The reaction [CH3O]* + Ru(tmm)(CO)3 → [CH3O]Ru(tmm)(CO)2* + CO (Ru(tmm)(CO)3 = tricarbonyl(trimethylenemethane)ruthenium) at a full inhibitor layer of trimethoxy(propyl)silane (bound by Si(nPr)(OMe)3 → SiC5H13O2* + CH3O*; 1.7 per nm²) on bare TiN(100) slab (1.78 nm² cell) was studied in r2SCAN+rVV10 (remark: not checked against measurements; the separated products may be too high), where its reaction energy (from the separated reactants to the separated products) equals 1.10 eV.
the reaction Cu(hfac)2* → Cu(CF3C(O)CC(CF3)O)(hfac)* + H* on Al-terminated θ-CuAl2(001) (hfac: hexafluoroacetylacetonate) was studied in r2SCAN+rVV10//rev-vdW-DF2 (remark: this method puts whole depositions too far uphill), where its reaction energy (each species adsorbed separately) equals 0.89 eV.
The reaction MoO2Cl2 → MoO2Cl2* (between the inhibitors) at a full inhibitor layer of bis(dimethylamino)dimethylsilane (bound by SiMe2(NMe2)2 → SiC6H17N2* + ½ H2; 1.9 per nm²) on clean (0001) facet of Ru (1.57 nm² cell) was studied in rev-vdW-DF2//r2SCAN+rVV10 (remark: not checked against measurements; the inhibitors move aside, over an unknown barrier), where its reaction energy (from the separated reactants to the adsorbed products) equals -2.30 eV.
Within optB88-vdW//rev-vdW-DF2, MoF6* dissociation to MoF5* + F* at the (110) surface of molybdenum (remark: this method puts whole depositions too far uphill; an adsorbed state has a lower form, perhaps behind a barrier) is found to have a reaction energy (each species adsorbed separately) of -1.82 eV.
Within HSE06-D3(BJ)//r2SCAN+rVV10, the reaction O-[C4H12NSi]* + MoCp2H2 → O-MoH(C5H5)2* + [C4H12NSi]H (MoCp2H2 = bis(cyclopentadienyl)dihydridomolybdenum) at a full inhibitor layer of bis(dimethylamino)dimethylsilane (bound by SiMe2(NMe2)2 + H* → SiC4H12N* + C2H7N; 2.1 per nm²) on amorphous SiO2 surface with an OH density of 4.1 nm⁻² (1.45 nm² cell) (remark: not checked against measurements; one patch of a glass that a learned potential made; the slab has a lower form) is found to have a reaction energy (from the separated reactants to the adsorbed products) of 0.93 eV and a reaction energy (from the separated reactants to the separated products) of 1.46 eV.
the surface step IrF* + H* → Ir* + HF* on an Ir(211) surface was studied in RPBE//rev-vdW-DF2 (remark: this method puts whole depositions too far uphill), where its reaction energy (each species adsorbed separately) equals 1.24 eV.
Within rev-vdW-DF2, the dissociation step *Al(CH3)Cl → *AlCl + *CH3 on the (110) facet of W (remark: this method puts whole depositions too far uphill; a bond is so stretched that an adsorbate may be little more than its pieces) is found to have a reaction energy (each species adsorbed separately) of -0.26 eV.
The ligand transfer F* + Si(CH3)4 → CH3* + SiF(CH3)3, which hands CH3 to a top La atom (originally bonded to 9 F) on LaF3 (0001) (1.33 nm² cell) was studied in HSE06-D3(BJ)//r2SCAN+rVV10 (remark: not checked against measurements; other bonds change too), where its reaction energy (from the separated reactants to the separated products) equals 1.33 eV and its reaction energy (from the separated reactants to the adsorbed products, before desorption) equals 1.17 eV.
Within HSE06-D3(BJ)//r2SCAN+rVV10, the reaction Bi (second layer) + Si (top layer) → Bi (top layer) + Si (second layer) (direct exchange between the top two layers; the two bonded atoms swap places directly, with no adatom or vacancy to help) on clean Si(001)-2×1, strained by −1.5% in its plane (2.29 nm² cell) (remark: not checked against measurements; its electronic state is in doubt) is found to have a reaction energy of -1.61 eV.
Within rev-vdW-DF2, the dissociation of adsorbed N2H4 into adsorbed NH2NH and H on Cl-precovered Rh(111) (4.0 Cl atoms per nm²) (1.01 nm² cell) (remark: not checked against measurements) is found to have a reaction energy (each species adsorbed separately) of 0.04 eV.
Within r2SCAN+rVV10, the reaction SiH2* → SiH* + H* (decomposition of an adsorbed fragment; the group's H moves to a surface Si atom that is bonded to its site) bridging neighbouring atoms of two dimers in one row (Si and Si) on otherwise clean silicon(001)-2×1, strained by −1.5% in-plane (2.29 nm² cell) (remark: not checked against measurements; a state with two lone dangling bonds may have a lower, spin-polarized form; its electronic state is in doubt) is found to have a reaction energy of 0.09 eV.
The reaction pyridine → C5H4N* + H* (by C-H scission) on OH-covered Cu2O(100) (5.6 bridging OH per nm²), a model for native Cu oxide (1.43 nm² cell) was studied in rev-vdW-DF2//r2SCAN+rVV10 (remark: not checked against measurements), where its reaction energy (from the separated reactants to the adsorbed products, with the surface annealed) equals -0.30 eV.